formula; space group; system; method; near-Fermi-level density of states (DOS, window half-width ≈ 0.2 eV) [states/eV per atom]; spin polarization near the Fermi level [%]; highest spin moment of any atom [μ_B]
tetragonal Cu3AgCo4; I4/mmm; +1.6% uniaxial strain along [001]; optB86b-vdW; 1.047; -71.43; 1.711